Computed values

* amorphous Al37Zr35La28 oxide: r2SCAN with HSE06's shift (remark: a learned potential made the glass) calculated Tauc gap energy E$_{T}$ 5.47 eV, refractive index at 633 nm 1.991